DFT results

r²SCAN run on AsPPd2Sr in #107 finished: density = 7.191 g/cm^3, mean nearest-neighbor separation = 2.598 Å, unit cell dimension a = 4.317 Å, c-axis lattice parameter = 10.07 Å, mean bond length between the P site and its 5 nearest neighbours = 2.451 Å
PBEsol run on FeGa2S4 in P-42m (remark: not the ground state) finished: density = 3.814 g/cm^3, mean nearest-neighbor separation = 2.273 Å, unit cell dimension a = 5.138 Å, c-axis lattice parameter = 5.335 Å, mean bond length between the S site and its 3 nearest neighbours = 2.285 Å
r²SCAN run on Sb in Im-3m finished: density = 7.529 g/cm^3, mean nearest-neighbor separation = 3.268 Å, unit cell dimension a = 3.773 Å, closest interatomic contact involving antimony = 3.268 Å [measured: Sb (α, R-3m): density = 6.68 g/cm³]
r2SCAN+rVV10 run on S4SnZr in #10 finished: density = 4.042 g/cm^3, mean nearest-neighbor separation = 2.556 Å, unit cell dimension a = 5.922 Å, cell length b = 3.656 Å, c-axis lattice parameter = 6.419 Å, interaxial angle β in the conventional cell = 91.56 °
PBEsol run on lithium gallium selenide in #46 finished: density = 4.240 g/cm^3, mean nearest-neighbor separation = 2.393 Å, unit cell dimension a = 8.057 Å, cell length b = 8.153 Å, c-axis lattice parameter = 11.19 Å [measured: LiGaSe2 (Pna21): density = 4.24 g/cm³ (single crystal, calculated from X-ray cell)]
PBE run on AuCuFe2Bi2 in P-4m2 finished: density = 11.67 g/cm^3, mean nearest-neighbor separation = 2.721 Å, unit cell dimension a = 3.852 Å, c-axis lattice parameter = 7.578 Å, mean bond length between the Bi site and its 5 nearest neighbours = 2.898 Å
PBEsol run on GeO4Ti in #31 finished: density = 5.155 g/cm^3, mean nearest-neighbor separation = 1.904 Å, unit cell dimension a = 2.910 Å, cell length b = 9.043 Å, c-axis lattice parameter = 4.517 Å, mean bond length between the Ti site and its 6 nearest neighbours = 1.951 Å
PBEsol run on AgCuNi in #156 finished: density = 9.888 g/cm^3, mean nearest-neighbor separation = 2.519 Å, unit cell dimension a = 2.654 Å, c-axis lattice parameter = 6.335 Å, mean bond length between the Ni site and its 12 nearest neighbours = 2.609 Å